DFT results

crystal & symmetry & functional & 400–700 nm absorption cross section per volume of a sphere in water in the small-particle limit [μm²/μm³] & 700–1350 nm absorption cross section per volume of a sphere in water in the small-particle limit [μm²/μm³] \\
\hline
strontium lanthanum selenide SrLaSe$_2$ & P4/mmm & r2SCAN+rVV10 & 10 & 30 \\
intermetallic Pd$_2$Ag$_4$Au$_5$ & C2/m & DFT-r2SCAN & 26 & 4.1 \\